First-principles data

Crystal; Space group; Functional; Drude plasma frequency [eV]; Root mean square (RMS) electron velocity on the Fermi surface [×10⁵ m/s]; ρλ [×10⁻¹⁶ Ω m²]; ħω_p,min [eV]; Highest plasma frequency ωp in any direction [eV]; Resistivity scaling figure of merit ρλ for the best axis [×10⁻¹⁶ Ω m²]
Nb2Rh3In; P4/mmm, No. 123; r2SCAN; 5.48; 5.04; 8.83; 4.92; 5.75; 7.96
Sc3PdAl12; P4/mmm; r2SCAN; 4.33; 6.64; 18.9; 3.07; 4.84; 15.6
Rh2PtZn4; I4/mmm; r2SCAN; 4.23; 7.70; 21.5; 3.76; 4.44; 19.8
La2RhAgC; P4/mmm; r2SCAN; 3.82; 5.71; 20.0; 3.65; 4.12; 17.9